Simulation summary

At the transition-state theory on ωB97M-V//r2SCAN+rVV10 level, the reaction O-H* + O-HfCl3* → (O)2HfCl2* + HCl (later ligand exchange; following O-H* + HfCl4 → O-HfCl3* + HCl; the grafted Hf is bonded to one O and one OH of the surface) on amorphous SiO2 with 4.1 OH per nm² (1.45 nm² cell) (remark: r2SCAN+rVV10 missed its lab check on barriers; a higher saddle may lie on the way; one patch of a glass that a learned potential made; the products lie above the transition state) shows a common logarithm of the reaction rate constant over the barrier (s⁻¹) at T = 100 °C of 7.3, a common logarithm of the reaction rate constant over the barrier (s⁻¹) at T = 200 °C of 8.7, a common logarithm of the reaction rate constant over the barrier (s⁻¹) at T = 300 °C of 9.6 and a common logarithm of the reaction rate constant over the barrier (s⁻¹) at T = 400 °C of 10.3.
At the transition-state theory on r2SCAN+rVV10 level, the reaction SiHCl2* → SiCl2* + H* (decomposition of an adsorbed fragment; the group's H moves to a surface Ge atom that is two bonds from its site, and its Si atom bonds to a surface Ge atom that is three or more bonds from its site) at the two atoms of one dimer (Ge-SiHCl2 and Ge-H) on otherwise clean 1 ML Ge/Si(001)-(2×1) (2.36 nm² cell) (remark: this method missed its lab check on barriers; a bare dimer is flat rather than buckled in some state; a lower path may exist; a spin crossing wasn't calculated; its electronic state is in doubt) shows a common logarithm of the reaction rate constant over the barrier (s⁻¹) at T = 400 °C of 0.7, a common logarithm of the reaction rate constant over the barrier (s⁻¹) at T = 600 °C of 3.5, a common logarithm of the reaction rate constant over the barrier (s⁻¹) at T = 800 °C of 5.2 and a common logarithm of the reaction rate constant over the barrier (s⁻¹) at T = 1000 °C of 6.4.
According to transition-state theory on r2SCAN+rVV10, the reaction CH3* → CH2* + H* (decomposition of an adsorbed fragment; the group's H moves to a surface Si atom that is two bonds from its site, and its C atom bonds to a surface Si atom that is bonded to its site) at the two atoms of one dimer (Si-CH3 and Si-H) on otherwise adsorbate-free Si(001)-(2×1) (2.36 nm² cell) (remark: this method missed its lab check on barriers; a bare dimer is flat rather than buckled in some state; a state with two lone dangling bonds may have a lower, spin-polarized form) has a common logarithm of the reaction rate constant over the barrier (s⁻¹) at T = 400 °C of -0.9, a common logarithm of the reaction rate constant over the barrier (s⁻¹) at T = 600 °C of 2.3, a common logarithm of the reaction rate constant over the barrier (s⁻¹) at T = 800 °C of 4.3 and a common logarithm of the reaction rate constant over the barrier (s⁻¹) at T = 1000 °C of 5.7.